formula; space group; method; result
LaIr2B2; Fddd; r²SCAN, with independent particles; "k_film(193 nm) 1.87; n (film, λ = 193 nm) 2.19; thickness for OD 3 at 193 nm 56 nm"
ordered RuGa0.5Al0.5; Fm-3m; r²SCAN+rVV10, with independent particles; "k_film(193 nm) 0.89; n (film, λ = 193 nm) 2.65; thickness for OD 3 at 193 nm 115 nm"
post-titanite CaGe2O5; -; r²SCAN with the gap of HSE06, with independent particles; "k_film(193 nm) 0.20; n (film, λ = 193 nm) 2.18"
fcc aluminum; -; r²SCAN, with independent particles; "k_film(193 nm) 2.33; n (film, λ = 193 nm) 0.15; thickness for OD 3 at 193 nm 52 nm"
BrCa2ClTe; R3m; r²SCAN with the gap of HSE06, with independent particles; "k_film(193 nm) 1.00; n (film, λ = 193 nm) 2.41"
ordered RbInTe0.5S1.5; Fmm2; r²SCAN+rVV10 with the gap of HSE06, with independent particles; "k_film(193 nm) 1.60; n (film, λ = 193 nm) 2.39"
Al3NbO20Ta2Ti4; Pnc2; r²SCAN with the gap of HSE06, with independent particles; "k_film(193 nm) 1.29; n (film, λ = 193 nm) 2.34"
MnRuSn; P4/nmm; r²SCAN, with independent particles; "k_film(193 nm) 1.89; n (film, λ = 193 nm) 1.39; thickness for OD 3 at 193 nm 58 nm"
Mn3O6Sc; Ibca; r²SCAN with the gap of HSE06, with independent particles; "k_film(193 nm) 1.00; n (film, λ = 193 nm) 2.42"
BiCs4Dy2PrS7Se; Cm; r²SCAN with the gap of HSE06, with independent particles; "k_film(193 nm) 1.17; n (film, λ = 193 nm) 2.21"
BGa2Ir6; Fm-3m; r²SCAN+rVV10, with independent particles; "k_film(193 nm) 2.00; n (film, λ = 193 nm) 2.11; thickness for OD 3 at 193 nm 52 nm"
Ga2La3Pd6; Im-3m; r²SCAN, with independent particles; "k_film(193 nm) 1.70; n (film, λ = 193 nm) 1.11"
AsLaO; C2/m; r²SCAN, with independent particles; "k_film(193 nm) 1.63; n (film, λ = 193 nm) 1.97; thickness for OD 3 at 193 nm 65 nm"
B4FeTa2W2; C2/m; r²SCAN, with independent particles; "k_film(193 nm) 2.31; n (film, λ = 193 nm) 2.21; thickness for OD 3 at 193 nm 45 nm"
Ni4TaNb3Sb4O24; P2; r²SCAN+U with the gap of HSE06, with independent particles; "k_film(193 nm) 1.12; n (film, λ = 193 nm) 2.24"
La7AcO8Te2Se2; Amm2; r²SCAN+rVV10 with the gap of HSE06, with independent particles; "k_film(193 nm) 1.21; n (film, λ = 193 nm) 2.40"
Pt4SeS3; P2; r²SCAN with the gap of HSE06, with independent particles; "k_film(193 nm) 1.92; n (film, λ = 193 nm) 2.23"
BaLaNO5Ti2; P1; r²SCAN with the gap of HSE06, with independent particles; "k_film(193 nm) 1.27; n (film, λ = 193 nm) 2.17"
B4OsRe; Amm2; r²SCAN, with independent particles; "k_film(193 nm) 2.28; n (film, λ = 193 nm) 2.36; thickness for OD 3 at 193 nm 45 nm"
Ge2Ir3Te; P21/c; r²SCAN, with independent particles; "k_film(193 nm) 2.37; n (film, λ = 193 nm) 2.31; thickness for OD 3 at 193 nm 44 nm"
Ca3La6BiP2S6; R-3; r²SCAN, with independent particles; "k_film(193 nm) 1.80; n (film, λ = 193 nm) 2.10; thickness for OD 3 at 193 nm 58 nm"
BaGe4Ir4Th; P4/mmm; r²SCAN, with independent particles; "k_film(193 nm) 1.89; n (film, λ = 193 nm) 1.99; thickness for OD 3 at 193 nm 56 nm"
Cu5O6Ta; P-1; r²SCAN+U with the gap of HSE06, with independent particles; "k_film(193 nm) 1.53; n (film, λ = 193 nm) 1.94"
AlBr3Cl2SeTeY2; C2/c; r²SCAN with the gap of HSE06, with independent particles; "k_film(193 nm) 1.16; n (film, λ = 193 nm) 2.18"